Calculated properties

Ga2 In1 P3 in Pmn2₁, orthorhombic, In_Ga[0] center (site 2 of 2), 24-atom cell, from the pure elements by DFT (r2SCAN) -> E_form 0.44 eV
Ca1 F6 Na1 Y1 in P3, trigonal, Vac_F[0] center (next to 1 Ca, 8 F, 1 Na and 2 Y), 27-atom cell, from the pure elements by AM05 (remark: doubtful: it includes the strain energy of another functional's geometry) -> E_form 6.68 eV
Au5 Ta1 in P4/mmm, tetragonal, Vac_Au[0] center (site 3 of 3), 24-atom cell, Au-rich by DFT (PBEsol) -> E_form 1.88 eV
Ag1 Zn1 Zr4 in P4/mmm, tetragonal, Vac_Zr[0] center (13-fold site), 24-atom cell, from the pure elements by DFT (r2SCAN) -> E_form 2.56 eV
Ca2 Pt3 Rh1 in R3̄m, rhombohedral, Vac_Rh[0] center, 24-atom cell, from the pure elements by SOGGA (remark: doubtful: it includes the strain energy of another functional's geometry) -> E_form 1.62 eV
Cl1 Cu1 I1 Na1 in P3m1, trigonal, Vac_Cu[0] center, 36-atom cell, from the pure elements by SevenNet-0 (machine-learned potential) -> E_form -0.43 eV
SnGe2SiSe8 in P-4, neutral Sn-on-Si antisite, 48-atom cell, from the pure elements by hybrid DFT (HSE06) -> E_form 0.39 eV
HfTa3C2 in P63/mmc, neutral H interstitial, 48-atom cell, from the pure elements by DFT (r2SCAN) -> E_form -0.85 eV